Compound; Case; Method; Mean distance from O to 3 Ga neighbours (for the defect's O) [Å]
GaN; O–Ge complex (O_N–Ge_Ga), charge state 0, Cs symmetry; PBEsol at r2SCAN's lattice; 1.892